Simulation summary

[r2SCAN+rVV10] Tl3SbTe3 [P2_13]: G = 10 GPa, tensile modulus = 26 GPa
[r2SCAN+U] nickel aluminum oxide [Pnma]: E_f = -2.70 eV/atom [lab value: NiAl2O4 (Fd-3m): formation enthalpy -459.25 kcal/mol (298 K)]